Calculated properties

NiPdSi2 (Pmc21) was studied in RPBE (remark: doubtful: it includes the strain energy of another functional's geometry), where its formation enthalpy equals -0.5 eV/atom. Within LDA, Pb5C4Ge (P3m1) (remark: doubtful: it includes the strain energy of another functional's geometry) is found to have a formation enthalpy of 1.3 eV/atom. Within PBE+D3(BJ), Pb9Si (R3m) (remark: doubtful: it includes the strain energy of another functional's geometry) is found to have a formation enthalpy of 0.4 eV/atom. Within r²SCAN, PdO2 (P42/mnm) (remark: doubtful: it includes the strain energy of another functional's geometry) is found to have a formation enthalpy of -0.4 eV/atom. CoPrB3C (Pbam) was studied in GGA-PBE, where its formation enthalpy equals -0.3 eV/atom. Sc2O3 (R-3) was studied in GGA-PBE (remark: doubtful: it includes the strain energy of another functional's geometry), where its formation enthalpy equals -3.4 eV/atom. Measurements on Sc2O3 (Ia-3) find a formation enthalpy of -3.9523 eV/atom (298 K). Within MACE-MPA-0 (machine-learned potential), ZrNbGe2O8 (P-4m2) is found to have a formation enthalpy of -2.3 eV/atom. CsPbI2Br (Pmmm) (started as Pmmm) was studied in revPBE (remark: doubtful: it includes the strain energy of another functional's geometry), where its formation enthalpy equals -1.1 eV/atom. Within GGA-PBEsol, ordered In0.5Ga0.5P0.5Sb0.5 (Cm) is found to have a formation enthalpy of -0.1 eV/atom. Hf5Al2C3 (R-3m) was studied in optB88-vdW (remark: doubtful: it includes the strain energy of another functional's geometry), where its formation enthalpy equals -0.9 eV/atom. Au2K2I3F3 (Fmm2) was studied in GGA-PBE, where its formation enthalpy equals -1.2 eV/atom. Within SevenNet-l3i5 (machine-learned potential), A15 PtV3 (Pm-3n) is found to have a formation enthalpy of -0.4 eV/atom. Within rSCAN, rock-salt lanthanum monotelluride (Fm-3m) (remark: doubtful: it includes the strain energy of another functional's geometry) is found to have a formation enthalpy of -1.8 eV/atom. As measured, LaTe (Fm-3m) has a formation enthalpy of -279.2 kJ/mol (298 K, Knudsen effusion mass spectrometry). Within MACE-MPA-0 (machine-learned potential), Al5BSb6 (P3m1) is found to have a formation enthalpy of 0.0 eV/atom. Within SevenNet-l3i5 (machine-learned potential), Na3CaBiSe4 (P-43m) is found to have a formation enthalpy of -0.9 eV/atom. InVC2 (P63mc) was studied in PET-OMat-S+D3(BJ) (machine-learned potential), where its formation enthalpy equals 0.7 eV/atom. Within SevenNet-l3i5 (machine-learned potential), ordered Zr1.5Ti1.5InC (P4mm) is found to have a formation enthalpy of -0.6 eV/atom. SrPbF4 (P4/nmm) was studied in SevenNet-0+D3(BJ) (machine-learned potential), where its formation enthalpy equals -3.0 eV/atom. Within PET-OMat-S (machine-learned potential), AlRe2B2 (Cmmm) is found to have a formation enthalpy of -0.2 eV/atom. TaMoSe2Te2 (P3m1) was studied in GGA-PBE (remark: doubtful: it includes the strain energy of another functional's geometry), where its formation enthalpy equals -0.5 eV/atom. Within rev-vdW-DF2, boron nitride (BN) (P-6m2) (P-6m2 symmetry prior to optimization) is found to have a formation enthalpy of -1.4 eV/atom. Experiment gives BN (hexagonal, P63/mmc) a formation enthalpy of -60.2 kcal/mol (298 K, fluorine combustion calorimetry). Ti5HfC3N3 (Cm) was studied in vdW-DF-cx (remark: doubtful: it includes the strain energy of another functional's geometry), where its formation enthalpy equals -1.6 eV/atom. NbSnGe2 (P3m1) was studied in GGA-PBE, where its formation enthalpy equals 0.5 eV/atom. Ge9Si2C5 (Pm) was studied in optB88-vdW, where its formation enthalpy equals 0.6 eV/atom.